[harmonic transition-state theory on r2SCAN+rVV10//rev-vdW-DF2] elementary step cyclo[CCCH2CH2CHCHCH2CH2]* → cyclo[CCCH2CH2CCHCH2CH2]* + H* on the Ir(100) surface (remark: the same calculation in rev-vdW-DF2 missed its lab check on barriers): log10(k_1/s⁻¹), forward step, T = 200 °C = 12.3, log10(k_1/s⁻¹), forward step, T = 300 °C = 12.4, log10(k_1/s⁻¹), forward step, T = 400 °C = 12.5, common logarithm of the rate constant of the back reaction in s⁻¹ per site, at 300 °C and unit coverages = 6.0
[r²SCAN] interstitially incorporated Be in amorphous TiSi, optimized from starting points in the largest free-volume pockets, avg. over sites (remark: a learned potential made the glass): Be magmom, relaxed site = 0 μ_B, separation of the beryllium atom from its closest neighbor in the relaxed state = 2.14 Å
[r2SCAN ΔSCF on r2SCAN+rVV10 geometries] clean (110) surface of tungsten, N atom (in C12H30MoN4; bonded to C and Mo, and to W of the surface; one of 2 alike) of reacted Mo(NtBu)2(NMe2)2 (split into C10H24MoN3 (on W) and C2H6N (on W)), 0.67 nm⁻² coverage (remark: its lab check passed, but had no case like this; other products may be lower): BE(N 1s) relative to the Fermi edge with single-line experimental calibration = 396.86 eV
[RPBE//r2SCAN+rVV10] H-terminated Ge(111) with one H per top-layer Ge atom, etch step (*Ge)SiCl3 + H(g) → *Ge• + SiHCl3(g) (H• breaking the last Si-Ge back bond, from the Si side), 1.25 nm² supercell (remark: r2SCAN+rVV10 missed its lab check on barriers; no saddle was found; semilocal DFT tends to lower or remove radicals' barriers): overall barrier including desorption (largest rise from any state to a later one) = 0.00 eV
[one-shot HSE06 on r2SCAN+rVV10 orbitals and geometries] 10-cation-layer free-standing slab of F-43m zinc blende GaN bounded by (110) faces, 2×2 slab with HF adsorbed on both sides, 3 per 57 Å² on each, indexed to a 4.5 × 4.5 × 4.5 Å cell (remark: this method missed its lab check; sensitive to the arrangement of H; the k-mesh can miss a band edge): ionization energy from the bulk VBM averaged over both surfaces = 7.99 eV
[harmonic transition-state theory on r2SCAN+rVV10//rev-vdW-DF2] dissociation of adsorbed N2H4 into adsorbed NH2NH and H on CH2CHCH2-precovered Rh(211) (2.8 CH2CHCH2 per nm²), supercell area of 1.07 nm² (remark: the same calculation in rev-vdW-DF2 missed its lab check on clean surfaces' barriers; any barrier to entering the layer is left out; the slab's lower magnetic state isn't used): log10 of the reactive sticking coefficient at 300 °C, neglecting site blocking by the layer = 0.0
[rev-vdW-DF2] Me-amd adsorbed on Si-terminated NiSi2(111) precovered with 15.6 Si per nm², 1.15 nm² cell, Me-amd: N,N'-dimethylacetamidinate (remark: the surface itself rearranges; the layer rearranges into a lower form than its reference): closest N(ads)–Si(surf) contact = 1.82 Å, longest intra-adsorbate C-N bond length = 1.47 Å, d(C–C) in the adsorbate = 1.50 Å
[r²SCAN] amorphous InGaZnO4 of low density (5.53 g/cm³), O atom (bonded to 3 In and 1 Ga; to 4 In without the defect; 3.84 Å from the defect) at an O vacancy with one H 2.5 Å away (charge -1; as H on metal; the missing O was bonded to 4 In; the metals nearest to the vacant site are In at 1.9 Å, In at 2.0 Å, In at 2.5 Å, In at 2.7 Å and Ga at 3.6 Å) (remark: such values missed their lab check; a learned potential made the glass; metals trap two of the electrons, and in HSE06 such forms are almost never as stable as charge +1; includes a lasting rearrangement of the glass): C_Q (e²qQ/h) of ¹⁷O = 2.20 MHz, EFG asymmetry parameter η = 0.53
[PBEsol ΔSCF on r2SCAN+rVV10 geometries] clean (111) surface of platinum, B atom (in BCl2; bonded to 2 Cl, and to 2 Pt of the surface) of the adsorbed product of the step BCl3 → BCl2* + Cl*, 0.94 nm⁻² coverage (remark: not checked against measurements; the program warned about the relaxation's electronic state; the product may have lower forms): XPS chemical shift of B 1s vs. B bonded to 3 Cl in BCl3(g) (adsorbate-free surface work function added) = -3.68 eV
[B2GP-PLYP-D3(BJ)//ωB97X-D3(BJ)] gas-phase dissociation Ru(vtms)(CO)4 → Ru(vtms)(CO)3 + CO, vtms: vinyltrimethylsilane (remark: not checked against measurements): bond strength (BDE, 0 K) = 1.36 eV
[r2SCAN+rVV10] β-Si3N4(0001) surface terminated with 6.0 NH2 and 6.0 NH per nm², band of the antisymmetric N-H stretch of weakly hydrogen-bonded NH2 bonded to Si (3 modes per cell) at the reacting site before the step N-H* + RuCp2 → N-Ru(C5H5)* + CpH, 1.5 nm² surface cell (remark: not checked against measurements): I_IR per cell (E ⊥ surface) = 11 km/mol
[DD-r2SCAN] wurtzite ZnO (P63mc), Rh on Zn's site, in its lowest form at each charge (remark: not checked against measurements): ΔV_rel (q = +2, E_F = E_V) = 9.9 Å^3, V_rel (q = +2, E_F = CBM) = 14.8 Å^3, strain derivative of the defect formation energy, dE_f/dε, for biaxial tension in the (001) plane, q = +2, E_F at the VBM = -188 meV/%, strain derivative of the defect formation energy for uniaxial stress along [100] (tensile strain positive), charge state +2, E_F at the VBM, minimum over defect orientations = -91 meV/%, max ∂E_form/∂ε for [100] uniaxial stress, tension positive, maximum taken over orientations, charge state q = +2, ε_F = VBM = -31 meV/%
[optB88-vdW//rev-vdW-DF2] SiHCl3(ads) → SiHCl2(ads) + Cl(ads) on Si-terminated CoSi2(111) at an EtCp precoverage of 3.4 nm⁻², supercell area of 1.49 nm² (remark: the same calculation in rev-vdW-DF2 missed its lab check on clean surfaces' barriers; the layer has a lower arrangement that the search missed; the barrier may be too high, as the path starts above the reactants' lowest state; the barrier may be too low, as DFT didn't follow the whole path): E_a from the adsorbed reactant = 1.65 eV, saddle-point energy with respect to the gaseous reactant = 1.07 eV
[r2SCAN+rVV10] trisilylamine adsorbed on Si(100)-(2×1), with one F on each dimer atom, adsorbed without dissociation, 0.85/nm² (remark: at best metastable, as a reacted form is lower in r2SCAN+rVV10): adsorption-induced deformation energy of the surface = 0.04 eV, adsorbate contribution to the deformation energy = 0.05 eV, interaction energy between the deformed adsorbate and the deformed surface = -0.61 eV, non-local van der Waals contribution to the adsorption energy = -0.32 eV
[PBEsol ΔSCF on r2SCAN+rVV10 geometries] F-terminated amorphous HfO2 (6.7 F nm⁻²), N atom (bonded to 3 Si, and to Hf of the surface) of intact adsorbed trisilylamine, 0.84 nm⁻² coverage (remark: not checked against measurements; one small patch, and a learned potential made the glass; the surface is metastable, as it has a lower form): E_B(N 1s) − E_B(N 1s of N bonded to 3 Si in gas-phase SiH3(NSi2H6)) = 0.53 eV
[r2SCAN+rVV10] wurtzite AlN(0001) capacitor with short-circuited Al(111) electrodes, 8 cation planes thick, fcc Al strained to fit the film, abrupt single-domain model, polarized from bottom to top, with one N vacancy in the layer of cation plane 7 from the bottom, one per 58 Å², neutral cell (remark: not checked against measurements; an electrode reconstructed): minimum vacancy–aluminum separation after structural relaxation = 1.91 Å